Computed values

When the reaction Hf(OtBu)4 → Hf(OtBu)3* + OtBu* (Hf(OtBu)4 = tetrakis(tert-butoxo)hafnium) at a full inhibitor layer of butanethiol (bound by BuSH → C4H9S* + ½ H2; 6.1 per nm²) on bare (110) face of tungsten (at a gas pressure of 10 Pa, in a 1.48 nm² simulation cell) is calculated with transition-state theory on optB88-vdW//r2SCAN+rVV10 (remark: not checked against measurements; a surface atom is drawn up, over an unknown barrier; from a constrained structure, not a true saddle; with estimated vibrations), the log10 of the first-order rate constant for reaction of the adsorbed species, in s⁻¹, at 250 °C is -86.3.

When the reaction [C6H5N]H* + HfCl4 → [C6H5N]HfCl3* + HCl at a full inhibitor layer of aniline (bound by aniline + NH2* → C6H6N* + NH3; 3.8 per nm²), less one molecule per cell, on aminated (001) surface of monoclinic HfO₂ with bridging NH₂ and OH densities of 3.8 and 3.8 nm⁻², respectively (at a gas pressure of 10 Pa, in a 1.06 nm² simulation cell) is calculated with transition-state theory on HSE06-D3(BJ)//r2SCAN+rVV10 (remark: not checked against measurements; from a constrained structure, not a true saddle; the slab has a lower form; the true top may be higher; with estimated vibrations), the log10 of the first-order rate constant for reaction of the adsorbed species, in s⁻¹, at 250 °C is -1.3.

We ran transition-state theory on HSE06-D3(BJ)//r2SCAN+rVV10 on the reaction O-H* + Mo(MeCp)(CO)2(NO) → O-Mo(CO)2(NO)* + MeCpH (Mo(MeCp)(CO)2(NO) = dicarbonyl(methylcyclopentadienyl)(nitrosyl)molybdenum) at a full inhibitor layer of acetic acid (bound by AcOH + OH* → C2H3O2* + H2O; 3.4 per nm²), less one molecule per cell, on a-SiO₂ (4.1 OH/nm²) (at a gas pressure of 10 Pa, in a 1.45 nm² simulation cell) (remark: not checked against measurements; a higher saddle may lie on the way; an unconfirmed saddle; one patch of a glass that a learned potential made; the slab has a lower form; with estimated vibrations) and found that its log10 of the first-order rate constant for reaction of the adsorbed species, in s⁻¹, at 250 °C is -3.0.

We ran transition-state theory on rev-vdW-DF2//r2SCAN+rVV10 on the reaction Ta(NtBu)(NMe2)3 → Ta(NtBu)(NMe2)2* + NMe2* (Ta(NtBu)(NMe2)3 = (tert-butylimido)tris(dimethylamido)tantalum) on bare (111) face of copper (at a gas pressure of 10 Pa, in a 1.48 nm² simulation cell) (remark: this method missed its lab check on sticking probabilities) and found that its log10 of the first-order rate constant for reaction of the adsorbed species, in s⁻¹, at 250 °C is 7.4.

We ran transition-state theory on optB88-vdW//r2SCAN+rVV10 on the reaction RuCpEt(CO)2 → Ru(C5H5)Et(CO)* + CO* (RuCpEt(CO)2 = dicarbonyl(cyclopentadienyl)(ethyl)ruthenium) at a full inhibitor layer of acetylacetone (enol) (bound by Hacac → C5H7O2* + ½ H2; 3.4 per nm²), less one molecule per cell, on bare TiN(100) (1.78 nm² cell, gas at 10 Pa) (remark: not checked against measurements; an unconfirmed saddle; its electronic state is in doubt; with estimated vibrations) and found that its log10 of the first-order rate constant for reaction of the adsorbed species, in s⁻¹, at 250 °C is -6.4.

When the reaction Ru(PhEt)(Et-chd·H)* + H2 → Ru(Et-chd·H)(H2)* + PhEt (with further changes of bonds) on β-Si3N4(0001) with 6.0 OH and 6.0 NH per nm², carrying the product of O-H* + Ru(PhEt)(Et-chd) → O-Ru(PhEt)(Et-chd·H)* (at a gas pressure of 10 Pa, in a 1.50 nm² simulation cell) is calculated with transition-state theory on HSE06-D3(BJ)//r2SCAN+rVV10 (remark: not checked against measurements; a lower path may exist; from a constrained structure, not a true saddle; the ligand could probably leave far faster unaided; the slab has a lower form; with estimated vibrations), the log10 of the first-order rate constant for reaction of the adsorbed species, in s⁻¹, at 250 °C is 3.2.

When the reaction [C6H5N]H* + NiCp2 → [C6H5N]Ni(C5H5)* + CpH (NiCp2 = bis(cyclopentadienyl)nickel) at a full inhibitor layer of aniline (bound by aniline → C6H6N* + ½ H2; 1.9 per nm²), less one molecule per cell, on bare (0001) face of ruthenium (at a gas pressure of 10 Pa, in a 1.57 nm² simulation cell) is calculated with transition-state theory on rev-vdW-DF2//r2SCAN+rVV10 (remark: not checked against measurements; a higher saddle may lie on the way; a spectator ligand has slipped on or left its metal; its electronic state is in doubt; with estimated vibrations), the log10 of the first-order rate constant for reaction of the adsorbed species, in s⁻¹, at 250 °C is -9.5.

When the reaction [C2H3O2]* + MoCl5 → Cl* + [C2H3O2]MoCl4* at a full inhibitor layer of acetic acid (bound by AcOH + OH* → C2H3O2* + H2O; 4.1 per nm²) on amorphous MoO₃ surface bearing 4.1 OH groups per square nanometer, a model of the native oxide on Mo metal (at a gas pressure of 10 Pa, in a 1.46 nm² simulation cell) is calculated with transition-state theory on rev-vdW-DF2//r2SCAN+rVV10 (remark: not checked against measurements; a structure isn't fully relaxed; from a constrained structure, not a true saddle; one patch of a glass that a learned potential made; the reference layer relaxed to a lower form; with estimated vibrations), the log10 of the first-order rate constant for reaction of the adsorbed species, in s⁻¹, at 400 °C is 4.0.

When the reaction Hf(NMe2)4 → Hf(NMe2)3* + NMe2* (Hf(NMe2)4 = tetrakis(dimethylamido)hafnium) at a full inhibitor layer of butanethiol (bound by BuSH → C4H9S* + ½ H2; 7.0 per nm²) on bare (111) face of rhodium (at a gas pressure of 10 Pa, in a 0.99 nm² simulation cell) is calculated with transition-state theory on optB88-vdW//r2SCAN+rVV10 (remark: not checked against measurements; a structure isn't fully relaxed; a surface atom is drawn up, over an unknown barrier; from a constrained structure, not a true saddle; its electronic state is in doubt; r2SCAN+rVV10's magnetism here may be an artefact; the top may be a constrained point on the way into the layer; with estimated vibrations), the log10 of the first-order rate constant for reaction of the adsorbed species, in s⁻¹, at 250 °C is -38.7.

We ran transition-state theory on HSE06-D3(BJ)//r2SCAN+rVV10 on the reaction F* + Hf(NEtMe)4 → NEtMe* + HfF(NEtMe)3 (Hf(NEtMe)4 = tetrakis(ethylmethylamido)hafnium) on amorphous Al₂O₃ with 7.2 × 10¹⁴ F atoms/cm² (at a gas pressure of 10 Pa, in a 2.22 nm² simulation cell) (remark: r2SCAN+rVV10 missed its lab check on sticking probabilities; a lower path may exist; includes a rearrangement of the surface; one patch of a glass that a learned potential made; the saddle may be that of another motion; the slab has a lower form; with estimated vibrations) and found that its log10 of the first-order rate constant for reaction of the adsorbed species, in s⁻¹, at 250 °C is -12.1.

We ran transition-state theory on rev-vdW-DF2//r2SCAN+rVV10 on the reaction [C6H5N]H* + CoCp(CO)2 → [C6H5N]Co(CO)2* + CpH (CoCp(CO)2 = dicarbonyl(cyclopentadienyl)cobalt) at a full inhibitor layer of aniline (bound by aniline → C6H6N* + ½ H2; 2.0 per nm²) on bare Co(0001) (1.47 nm² cell, gas at 10 Pa) (remark: not checked against measurements; with estimated vibrations) and found that its log10 of the first-order rate constant for reaction of the adsorbed species, in s⁻¹, at 250 °C is -2.4.

When the reaction Si-H* + Ru(tmm)(CO)3 → Si-Ru(CO)3(tmm·H)* (Ru(tmm)(CO)3 = tricarbonyl(trimethylenemethane)ruthenium) at a full inhibitor layer of (dimethylamino)trimethylsilane (bound by SiMe3(NMe2) + H* → SiC3H9* + C2H7N; 3.4 per nm²) on dimerized Si(100)-(2×1) slab bearing one OH per dimer along one side of the row and one H per dimer along the other (at a gas pressure of 10 Pa, in a 1.18 nm² simulation cell) is calculated with transition-state theory on rev-vdW-DF2//r2SCAN+rVV10 (remark: not checked against measurements; a surface atom is drawn up, over an unknown barrier; an electron may have moved between the precursor and the surface; from a constrained structure, not a true saddle; its electronic state is in doubt; other bonds change too; with estimated vibrations), the log10 of the first-order rate constant for reaction of the adsorbed species, in s⁻¹, at 250 °C is -44.1.